Computed values

La5Ag (space group P4/mmm) by HSE => lowest optical phonon at the zone centre (negative if imaginary) 41.27 cm⁻¹
Nb6PtAl (space group Pm-3) by PET-MAD-S 1.6 (machine-learned potential) => shear modulus (Hill average) 48.16 GPa, Young's modulus (Hill average) 130.2 GPa, elastic constant C11 229.3 GPa, elastic constant C12 104.9 GPa, elastic constant C44 40.57 GPa, Poisson's ratio (Hill average) 0.352
InGa2P2As (space group I-4m2) by r²SCAN => calculated smallest direct gap 1.170 eV
HfPdCuGa (space group F-43m) by LDA => calculated band gap 0.00 eV
KGaGeSe3S (space group P1) by HSE => mean electron effective mass 0.41 electron masses
LaHfP2 (space group R-3m) by GGA-PBEsol => resistivity at 300 K 18.0 μΩ cm
BP (space group Fmm2) by GFN1-xTB (tight binding) => calculated band gap 0.41 eV [experiment: BP (zinc blende, F-43m): band gap 2.0 eV]
VNbO5 (space group P4/nmm) by GW (G0W0@HSE06) => calculated smallest direct gap 3.507 eV
hcp Co (space group P63/mmc), +3% shear strain between [1-100] and [0001] by PBEsol+DMFT => largest lasting moment of a d shell in the paramagnet 0.637 μB, largest instantaneous moment of a d shell 1.581 μB, mass enhancement of the quasiparticles 1.988
Ti3WRu2 (space group P4/mmm) by PET-MAD-S 1.6 (machine-learned potential) => lowest optical phonon at the zone centre (negative if imaginary) 93.75 cm⁻¹
CaAgAs (space group I4/mmm) by r²SCAN (remark: without LO-TO splitting) => highest zone-center phonon frequency 193 cm⁻¹
Ag2ZnCl4 (space group I-42m) by PET-OMat-S+D3(BJ) (machine-learned potential) (remark: doubtful: it relaxed to a cell whose proportions differ from the given one's by over 8%) => volume 25.8 Å³ per atom
Sn2Y2Cu2As3P (space group Cm) by optB88-vdW => calculated band gap 0.00 eV
Sr2CN2F2 (space group P-3m1), under uniaxial strain of +1% in the [1-100] direction, other dimensions fixed by optB88-vdW => lowest optical phonon at the zone centre (negative if imaginary) 69.41 cm⁻¹
HgSnSe2 (space group P4/mmm) by SevenNet-l3i5 (machine-learned potential) => volume 26.1 Å³ per atom
KH2SI (space group Pmma) by r2SCAN+SOC => calculated band gap 4.21 eV
CaAuB (space group P-6m2) by N12 => formation energy 0.05 eV per atom
LaPdMnGe2 (space group I-4m2), -1% equibiaxial strain in (110) by HSE => net magnetic moment 0.88 μB per atom
RbMgH2F (space group P4/mmm), +2.25% uniaxial strain parallel to [110] by r²SCAN => lattice constant a 4.126 Å, lattice constant c 4.072 Å, density 3.133 g/cm³, mean distance to the nearest neighbour 2.217 Å, shortest distance from F to its first shell of neighbours 2.036 Å, longest distance from F to its first shell of neighbours 2.036 Å
RbIBr2 (space group R-3m) by GGA-PBEsol => lowest optical phonon at the zone centre (negative if imaginary) 26.76 cm⁻¹, mean electronic relative permittivity 3.946, long-wavelength refractive index (mean over directions) 1.986, birefringence (extraordinary less ordinary index) 0.639
Y2CoNiSe6 (space group R-3) by r²SCAN => formation energy -1.06 eV per atom
ordered Sn0.5Ge0.5 (space group P4/nmm) by GGA-PBEsol => volume 22.3 Å³ per atom
Zn6TaV3O16 (space group Cm) by AK13 => calculated band gap 3.28 eV
CaAg2In (space group P4/mmm) by r²SCAN => formation energy -0.21 eV per atom